Computed values

Crystal & Symmetry & Case & Method & Remark & Result \\
\hline
cubic PbBaGe$_2$O$_6$ & Fm$\bar{3}$m, #225 & - & PBEsol & - & min. optical phonon freq. at Γ (imag. as negative) 51.37 cm^-1 \\
tetragonal CrTi$_2$ & I4/mmm, #139 & - & MACE-MPA-0 (machine-learned potential) & - & min. optical phonon freq. at Γ (imag. as negative) 140.8 cm^-1 \\
C10H12N2O8S2 & P-1 & - & r2SCAN+D3(BJ) & - & min. optical phonon freq. at Γ (imag. as negative) 56.30 cm^-1 \\
orthorhombic Cr$_2$Nb$_2$VN$_5$ & Imm2, #44 & - & MACE-MPA-0 (machine-learned potential) & - & min. optical phonon freq. at Γ (imag. as negative) -65.98 cm^-1 \\
tetragonal Ni$_2$Ta$_3$ & I4/mmm, #139 & - & EAM (force field) & - & min. optical phonon freq. at Γ (imag. as negative) 84.12 cm^-1 \\
cubic RuPu & Pm$\bar{3}$m, #221 & +2.4% [110] uniaxial strain & PBEsol & doubtful & min. optical phonon freq. at Γ (imag. as negative) 116.6 cm^-1 \\
hexagonal Au$_2$Sr$_2$PAs & P$\bar{6}$m2, #187 & - & GAM & - & min. optical phonon freq. at Γ (imag. as negative) 43.24 cm^-1 \\
cubic Co$_7$Mn & Fm$\bar{3}$m, #225 & - & SevenNet-l3i5 (machine-learned potential) & - & min. optical phonon freq. at Γ (imag. as negative) 110.9 cm^-1 \\
trigonal Ca$_2$SbI & P3m1, #156 & - & LDA & - & min. optical phonon freq. at Γ (imag. as negative) 55.20 cm^-1 \\
WRu4 & I4/m & - & SevenNet-l3i5 (machine-learned potential) & - & min. optical phonon freq. at Γ (imag. as negative) 87.11 cm^-1 \\
tetragonal Co$_2$UGe$_2$ & I4/mmm, #139 & under biaxial strain of +0.8% in the (001) plane & SevenNet-l3i5 (machine-learned potential) & - & min. optical phonon freq. at Γ (imag. as negative) 54.60 cm^-1 \\
tetragonal V$_2$CaO$_6$ & P4/mmm, #123 & - & SevenNet-l3i5 (machine-learned potential) & - & min. optical phonon freq. at Γ (imag. as negative) -322.2 cm^-1 \\
V4Fe5Ge & P4/mmm & - & PET-OMat-S (machine-learned potential) & - & min. optical phonon freq. at Γ (imag. as negative) 72.46 cm^-1 \\
orthorhombic SnLi$_2$O$_3$ & Cmc2$_1$, #36 & - & rigid-ion Morse (force field) & - & min. optical phonon freq. at Γ (imag. as negative) 46.58 cm^-1 \\
cubic AgPt$_4$Ba & F$\bar{4}$3m, #216 & - & PET-OMat-S (machine-learned potential) & - & min. optical phonon freq. at Γ (imag. as negative) 45.12 cm^-1 \\
tetragonal Cu$_2$NiCo$_3$ & P4mm, #99 & - & PET-OMat-S (machine-learned potential) & - & min. optical phonon freq. at Γ (imag. as negative) 98.94 cm^-1 \\
tetragonal InCeOSe$_2$ & P4/nmm, #129 & - & MACE-MPA-0 (machine-learned potential) & - & min. optical phonon freq. at Γ (imag. as negative) 31.46 cm^-1 \\
tetragonal AlCu$_2$Ti & P4/mmm, #123 & - & EAM (force field) & doubtful: it relaxed to a cell whose proportions differ from the given one's by over 8% & min. optical phonon freq. at Γ (imag. as negative) 115.5 cm^-1 \\
orthorhombic Pd$_2$GeSi & Pmc2$_1$, #26 & - & MACE-MPA-0 (machine-learned potential) & - & min. optical phonon freq. at Γ (imag. as negative) 78.52 cm^-1 \\
InBi & P4/nmm & +3% biaxial strain in the (100) plane & r2SCAN & - & min. optical phonon freq. at Γ (imag. as negative) 36.27 cm^-1 \\
monoclinic GaMg$_6$Ba$_2$Si$_2$ & Cm, #8 & - & SevenNet-l3i5 (machine-learned potential) & - & min. optical phonon freq. at Γ (imag. as negative) 44.30 cm^-1 \\
Mo4RhPt2Ni & Amm2 & - & MACE-MPA-0 (machine-learned potential) & - & min. optical phonon freq. at Γ (imag. as negative) 67.07 cm^-1 \\
rhombohedral In$_3$LuSr$_2$O$_8$ & R$\bar{3}$m, #166 & - & PBEsol & - & min. optical phonon freq. at Γ (imag. as negative) 84.81 cm^-1; direction-averaged optical dielectric constant 4.142; polarization-averaged long-wavelength refractive index 2.035; linear birefringence (e-ray index minus o-ray index) 0.001 \\
orthorhombic CuPbO$_2$ & Cmmm, #65 & - & SevenNet-l3i5 (machine-learned potential) & - & min. optical phonon freq. at Γ (imag. as negative) -91.81 cm^-1 \\
Rb3MnH6 & Fm-3m & - & PET-OMat-S (machine-learned potential) & - & min. optical phonon freq. at Γ (imag. as negative) 67.88 cm^-1 \\
trigonal Hg$_4$ZnS$_5$ & P3m1, #156 & - & PET-OMAD-S (machine-learned potential) & - & min. optical phonon freq. at Γ (imag. as negative) 12.31 cm^-1 \\
orthorhombic OsBaN$_3$ & Pmc2$_1$, #26 & - & PET-OMat-S (machine-learned potential) & - & min. optical phonon freq. at Γ (imag. as negative) 32.47 cm^-1 \\
trigonal InNbTaC & P$\bar{3}$m1, #164 & - & MACE-MPA-0 (machine-learned potential) & - & min. optical phonon freq. at Γ (imag. as negative) 50.48 cm^-1 \\
Be2HgSSe2 & Cmc21 & - & SevenNet-l3i5 (machine-learned potential) & - & min. optical phonon freq. at Γ (imag. as negative) 39.51 cm^-1 \\
Ba3Tl2O6 & I4/mmm & - & SevenNet-0 (machine-learned potential) & - & min. optical phonon freq. at Γ (imag. as negative) -44.05 cm^-1 \\
monoclinic As$_3$Al$_2$N$_3$P$_2$ & Cm, #8 & - & PET-OMat-S (machine-learned potential) & - & min. optical phonon freq. at Γ (imag. as negative) 52.81 cm^-1 \\
CH3N3O2Se & P-1 & at 2 GPa & r2SCAN+D3(BJ) & - & min. optical phonon freq. at Γ (imag. as negative) 52.58 cm^-1 \\